Computed values

r2SCANh gives AsPSnZn [I2₁2₁2₁] a mean atomic volume of 23.8 Å3/atom.